Within r2SCAN, the (100) face of RhPtGe2 [Pmn21, orthorhombic] (9.1 Å thick layer) is found to have a mean distance to the nearest neighbour of 2.438 Å, a distance between the film's outermost nuclei of 7.271 Å and a shortest distance between two atoms of 2.394 Å.

Within r2SCAN, the (101) face of Mg2TiAu3 [P4/mmm, tetragonal] (9.1 Å thick layer) is found to have a mean distance to the nearest neighbour of 2.755 Å, a distance between the film's outermost nuclei of 7.984 Å and a shortest distance between two atoms of 2.731 Å.